DFT results

Crystal; Space group; Method; Result
triclinic C₇H₇IN₂O; P1̄; r2SCAN+D3(BJ); bulk modulus 11 GPa
trigonal Bi₂Se₂ICl; P3m1; DD-RSH-CAM; calculated band gap 1.5 eV